Simulation summary

- Ag(111) on TiSi-ended Ti5Si3(0001) (Mn5Si3 structure): r2SCAN+rVV10 work of separation 2.33 J/m², work of adhesion (at most twice the metal's surface energy) 2.33 J/m², contact angle 28 degrees, spacing 2.19 Å
- Ca(100) [Fm-3m]/NbIr3(100) [Pm-3m] interface: r2SCAN+rVV10 work of separation 3.36 J/m², shortest distance across 2.91 Å, contact potential -2.20 eV
- Pt(001)/Pb-terminated PbTiO3(100) interface: r2SCAN+rVV10 (remark: this method failed a lab check: a work of adhesion's change between two substrates) work of separation 1.38 J/m², work of adhesion (at most twice the metal's surface energy) 1.38 J/m², contact angle 117 degrees
- Nb5N6(10-10) [P6_3/mcm]/ZnS(100) [F-43m] interface: r2SCAN+rVV10 (remark: this method failed a lab check: work of separation) work of separation 1.85 J/m²
- CuAu(101)/Nb2C(01−11) interface: r2SCAN+rVV10 work of separation 2.93 J/m², work of adhesion (at most twice the metal's surface energy) 2.81 J/m², contact angle 0 degrees, spacing 2.16 Å
- Pm(0001) [P6_3/mmc]/SiC(110) [F-43m] interface: r2SCAN+rVV10 (remark: this method failed a lab check: work of separation) work of separation 3.36 J/m²
- Fm-3m K2O(111) on P-421m BaTe3(100): r2SCAN+rVV10 work of separation 0.34 J/m², shortest distance across 3.50 Å, interface dipole -2.28 eV
- Im-3m Mo(110) on Pbca PdS2(001): r2SCAN+rVV10 (remark: this method failed a lab check: work of separation) work of separation 2.45 J/m²
- ZrIr3(111) [Pm-3m]/Sn(100) [I4_1/amd] interface: r2SCAN+rVV10 work of separation 3.11 J/m², shortest distance across 2.63 Å, contact potential 0.64 eV
- Cu2O(110) [Pn-3m]/Zn2SnO4(010) [Imma] [spinel (110)] interface: r2SCAN+rVV10 work of separation 1.50 J/m², shortest distance across 1.97 Å, interface dipole -0.57 eV
- ZnSiAs2(110) [I-42d]/AgGaS2(110) [I-42d] interface, fit 2: r2SCAN+rVV10 work of separation 0.79 J/m², shortest distance across 2.12 Å, interface dipole -0.24 eV
- TiN(100) [Fm-3m]/TiC(100) [Fm-3m] interface: r2SCAN+rVV10 work of separation 4.15 J/m², shortest distance across 2.09 Å, contact potential -1.60 eV